Calculated properties

AuAlSe2 (Ibam), nickel substituting for aluminum (Ni_Al) by hybrid DFT (HSE06) (remark: further charges may be stable) -> (−/2−) CTL above the VBM 1.91 eV, (−/2−) CTL below the CBM 0.13 eV
Sr2Zr3O8 (C2/m), chlorine substituting for oxygen (Cl_O), site 4i at 0.4 0 0.55 by r2SCAN with HSE06 band edges (remark: further charges may be stable) -> emission FWHM at room temperature for hole capture in charge state 0 0.68 eV
C (Fd-3m), carbon–arsenic defect pair (C_i–As_C) by hybrid DFT (HSE06) -> complex binding energy (E_F at the VBM, isolated defects minus complex) 0.33 eV, complex binding energy (E_F at midgap, isolated defects minus complex) 2.68 eV, complex binding energy (E_F at the CBM, isolated defects minus complex) 5.06 eV, complex binding energy (neutral defects, isolated defects minus complex) 5.12 eV
AgAuO2 (P21/c), carbon substituting for oxygen (C_O), in equilibrium with the phases into which the crystal would decompose by r2SCAN with HSE06 band edges (remark: further charges may be stable) -> midgap formation energy 7.32 eV
wurtzite GaN (P63mc), Ca on Ga's site next to Zn on Ga's site by hybrid DFT (HSE06) (remark: the host may rearrange around Ca_Ga–Zn_Ga(+1); shallow levels aren't counted) -> maximum stable charge 1 e
CdSnF6 (R-3), aluminum substituting for tin (Al_Sn) by r2SCAN with HSE06 band edges (remark: further charges may be stable) -> number of unpaired spins in charge state 0 1, number of unpaired spins in charge state -1 0.00
ordered Mg0.25Cd0.75Se (P-43m), lithium substituting for cadmium (Li_Cd) by r2SCAN+rVV10 with HSE06 band edges (remark: further charges may be stable) -> (0/−) CTL above the VBM 0.36 eV, (0/−) CTL below the CBM 1.68 eV
(112)-oriented Ti2OF5 surface (I4/mmm), a half layer of Ti2F2 termination above OF3 by DFT (r2SCAN) -> outward relaxation of surface Ti atoms relative to the slab center -0.90 angstrom, outward relaxation of surface F atoms relative to the slab center 0.76 angstrom
CuInZrSe3 (Cmcm), missing selenium atom (v_Se), site 8f at 0 0.37 0.05 by r2SCAN with HSE06 band edges (remark: further charges may be stable) -> ZPL of the conduction-band-to-defect transition (initial charge state +1) 0.40 eV, lattice relaxation energy for electron capture by the +1 charge state 0.26 eV, average vibrational quantum for electron capture by a centre of charge +1 10 meV, lower bound on the Huang–Rhys factor S for electron capture in charge state +1 27.6, classical NMP barrier (e⁻ capture, initial charge state +1) 0.02 eV
Zn0.5Ni1.5P2O7 (C2/m), substitutionally disordered alloy by r2SCAN+U -> mixing energy per atom (ΔE_mix) -2.5 meV per atom, symmetric Margules parameter W -0.072 eV per shared site, net spin magnetic moment per atom 0.00 μB/atom, crystallographic density D_x 4.14 g cm⁻³, relative volume deviation from Vegard's law 1.6 %
4H-SiC (P63mc), vacancy–scandium defect pair (v_Si–Sc_Si) by DFT (r2SCAN) (remark: Sc_Si–v_Si(-3) can rearrange into a lower defect; Sc_Si–v_Si can rearrange into a lower defect; v_Si can rearrange into a lower defect) -> complex binding energy (Sc_Si^{-} + v_Si^{2-} -> (Sc_Si-v_Si)^{3-}, isolated defects minus complex) -0.67 eV
TbAl3Cl12 (P3112), (10-12) surface, ending in Cl over 2 Cl, from the bulk band edges by r2SCAN+rVV10 (remark: 4f levels left out) -> electron affinity (EA) 3.73 eV
InGeO3 (P-31m), missing indium atom (v_In) by r2SCAN with HSE06 band edges (remark: further charges may be stable) -> (0/−) CTL above the VBM 1.14 eV, (0/−) CTL below the CBM 1.59 eV, (−/3−) CTL above the VBM 1.47 eV, (−/3−) CTL below the CBM 1.27 eV
BeCN2 (I-4m2), Be vacancy, in equilibrium with the phases into which the crystal would decompose by r2SCAN with HSE06 band edges (remark: further charges may be stable) -> midgap formation energy 1.99 eV
ZnInAlO4 (Cmcm), magnesium substituting for aluminum (Mg_Al) by r2SCAN with HSE06 band edges (remark: further charges may be stable) -> 300 K emission peak width (FWHM) for capture of a CBM electron by the 0 charge state 0.62 eV
(010)-oriented ZrAuZnSn surface (Pmmm), a half layer of AuSn termination above ZrZn by DFT (r2SCAN) -> γ_surf 1.43 J/m²
Ca2Al2O5 (Ima2), Li on Ca's site, in the growth that favours it most by r2SCAN with HSE06 band edges (remark: further charges may be stable) -> E_form at the VBM (q = +1) 2.17 eV, E_form at the VBM (q = 0) 1.67 eV, E_form at the VBM (q = -1) 2.76 eV
(112)-oriented AgAuF4 surface (I4/mcm), F termination above 2 F by DFT (r2SCAN) -> γ_surf 0.31 J/m²
Rb6InP3S14 (C2/c), missing sulfur atom (v_S), site 8f at 0.04 0.48 0.13 by r2SCAN+rVV10 with HSE06 band edges (remark: From another starting structure this defect rearranged the whole cell, so a lower form exists, its energies are upper limits, and its levels may be wrong) -> ZPL for capture of a valence-band hole (initial charge state -1) 2.58 eV, E_rel (h⁺ capture at q = -1) 0.91 eV, mean energy of the phonons coupled to hole capture by a centre of charge -1 24 meV, lower-bound estimate of the Huang–Rhys parameter S for hole trapping in charge state -1 38.0, classical barrier for nonradiative hole capture in charge state -1 0.76 eV, PL band maximum ħω_max for radiative capture of a VBM hole in charge state -1 1.67 eV
(110)-oriented Al2MoO6 surface (P42/mnm), O (out of 3 O) termination above 2 O (out of 3 O) and Al4Mo2O6, from the bulk band edges by hybrid DFT (HSE06) -> ionization potential 8.47 eV
Rb2Pt3S4 (Fmmm), interstitial platinum (Pt_i) by r2SCAN+rVV10 with HSE06 band edges -> 300 K emission peak width (FWHM) for capture of a CBM electron by the +1 charge state 0.27 eV
ferroelectric orthorhombic HfO2, strontium–lanthanum defect pair (Sr_Hf–La_Hf) by PBE0 (remark: the host may rearrange around La_Hf–Sr_Hf(0)) -> (0/−) CTL above the VBM 1.32 eV
La2MoO6 (P21/c), La migration by the vacancy mechanism, charge: 3, path: the easiest by r2SCAN on a learned potential's paths -> migration energy 1.43 eV
Ba2Bi3 (Immm), (001) surface, ending in Ba over 3 Bi by r2SCAN+rVV10 -> mean of the two principal surface stresses (tension positive) 0.2 N/m